First-principles data

Calculations on YNi4Si (space group Cmmm, no. 65) with DFT-r2SCAN yield an unscreened Drude ħω_p of 4.40 eV, a minimum Drude plasma frequency over polarization directions of 3.84 eV, a lowest plasmon energy of 16.47 eV, a localized surface plasmon resonance quality factor −ε_1/ε_2 at 633 nm of 0.44, a solar absorptance α_s (opaque) of 34 % and a visible light transmittance of a 10 nm film of 28 %.
Calculations on Na2CoV2O4F6·2H2O (space group P2_1/c, no. 14) with r2SCAN+U yield an effective mass of electrons at an angle of 2° to the normal of the ab plane of 4.2 m_0, an electron effective mass at 2° from the a axis of 8.1 m_0 and an electron effective mass m_e* along the b direction of 16 m_0.